{"formula": "TaCoGe", "sg": "P4/nmm, #129", "case": "keeping the ZrCoGe lattice", "xc": "AM05", "density of states within about 0.2 eV of the Fermi level [states/eV per atom]": 0.533}
{"formula": "ScTiP2", "sg": "I41/amd", "case": "on the lattice of ScHfP2", "xc": "HSE06", "density of states within about 0.2 eV of the Fermi level [states/eV per atom]": 0.415}
{"formula": "Ti₂Nb₄N₃", "sg": "Cm, #8", "xc": "LDA", "density of states within about 0.2 eV of the Fermi level [states/eV per atom]": 0.380}
{"formula": "Hf₂ZnGa₃", "sg": "R-3m, #166", "xc": "WC", "density of states within about 0.2 eV of the Fermi level [states/eV per atom]": 0.393}
{"formula": "Fe", "sg": "Fm-3m", "xc": "WC", "remark": "doubtful", "density of states within about 0.2 eV of the Fermi level [states/eV per atom]": 1.623, "mean Fermi velocity [10⁵ m/s]": 3.741}
{"formula": "Pd₂Zn₃", "sg": "R-3m, #166", "xc": "r2SCAN+SOC", "density of states within about 0.2 eV of the Fermi level [states/eV per atom]": 0.195}
{"formula": "WAl₂", "sg": "Cmcm, #63", "xc": "LAK", "density of states within about 0.2 eV of the Fermi level [states/eV per atom]": 0.229}
{"formula": "Hf₃S₂Se₂Te₂", "sg": "P3m1, #156", "case": "biaxial ε_∥ = -0.75%, (0001) plane", "xc": "LDA", "density of states within about 0.2 eV of the Fermi level [states/eV per atom]": 0.234}
{"formula": "Lu₂PtAl₃", "sg": "R-3m, #166", "case": "keeping the La₂PtAl₃ lattice", "xc": "LDA", "density of states within about 0.2 eV of the Fermi level [states/eV per atom]": 0.612}
{"formula": "Ru₂Ir", "sg": "P-6m2, #187", "xc": "PBEsol", "density of states within about 0.2 eV of the Fermi level [states/eV per atom]": 0.798}
{"formula": "TaV₂Ru", "sg": "F-43m, #216", "xc": "LDA", "density of states within about 0.2 eV of the Fermi level [states/eV per atom]": 0.589, "mean Fermi velocity [10⁵ m/s]": 4.727}
{"formula": "SbTe", "sg": "I4/mmm, #139", "xc": "HSE06", "density of states within about 0.2 eV of the Fermi level [states/eV per atom]": 0.310, "mean Fermi velocity [10⁵ m/s]": 13.19}
{"formula": "BaGeSb", "sg": "P-6m2", "xc": "PBEsol+D3(BJ)", "remark": "doubtful", "density of states within about 0.2 eV of the Fermi level [states/eV per atom]": 0.544, "mean Fermi velocity [10⁵ m/s]": 6.020}
{"formula": "Ir₄NiSi₂", "sg": "R-3m, #166", "case": "biaxial ε_∥ = +4.5%, (0001) plane", "xc": "rMGGAC", "density of states within about 0.2 eV of the Fermi level [states/eV per atom]": 0.596}
{"formula": "Sc₂TiNbGe₂", "sg": "P-4m2, #115", "xc": "MVS", "density of states within about 0.2 eV of the Fermi level [states/eV per atom]": 0.702}
{"formula": "Ta₂VCN₂", "sg": "Cm, #8", "xc": "HSE06", "density of states within about 0.2 eV of the Fermi level [states/eV per atom]": 0.460}
{"formula": "La2Rh3Ge", "sg": "R-3m", "case": "-1.5% biaxial strain in the (0001) plane", "xc": "LAK", "density of states within about 0.2 eV of the Fermi level [states/eV per atom]": 0.472}
{"formula": "TiPtS₂Se₂", "sg": "P3m1, #156", "case": "-3% uniaxial deformation along [1-100]", "xc": "TM", "density of states within about 0.2 eV of the Fermi level [states/eV per atom]": 0.143}
{"formula": "Ta2Si3C5", "sg": "P3m1", "xc": "PBEsol", "density of states within about 0.2 eV of the Fermi level [states/eV per atom]": 0.308, "shear modulus (Hill average) [GPa]": 107.8, "Young's modulus (Hill average) [GPa]": 276.2, "elastic constant C11 [GPa]": 408.5, "elastic constant C12 [GPa]": 119.5, "elastic constant C13 [GPa]": 110.8}
{"formula": "B1 ZrN", "case": "-2.4% uniaxial deformation along [001]", "xc": "LDA", "density of states within about 0.2 eV of the Fermi level [states/eV per atom]": 0.307, "mean Fermi velocity [10⁵ m/s]": 10.70, "energy relative to the unstrained cell [meV/atom]": 13.85, "uniaxial stress, positive in tension [GPa]": -16.44}
{"formula": "VFeCoSi", "sg": "F-43m", "xc": "PBEsol", "density of states within about 0.2 eV of the Fermi level [states/eV per atom]": 0.561, "mean Fermi velocity [10⁵ m/s]": 1.928, "spin polarisation near the Fermi level [%]": 84.20, "largest spin moment on one atom [μB]": 1.065}
{"formula": "ScLaAl₂Si₂", "sg": "P-3m1, #164", "xc": "PBEsol", "density of states within about 0.2 eV of the Fermi level [states/eV per atom]": 0.317, "shear modulus (Hill average) [GPa]": 58.59, "Young's modulus (Hill average) [GPa]": 143.4, "elastic constant C11 [GPa]": 191.1, "elastic constant C12 [GPa]": 73.48, "elastic constant C13 [GPa]": 49.28}
{"formula": "RuPtGa₂", "sg": "P4/mmm, #123", "xc": "vdW-DF2", "density of states within about 0.2 eV of the Fermi level [states/eV per atom]": 0.306}
{"formula": "Hf2WN3", "sg": "Immm", "case": "on the lattice of Hf2CrN3", "xc": "vdW-DF-C09", "density of states within about 0.2 eV of the Fermi level [states/eV per atom]": 0.335}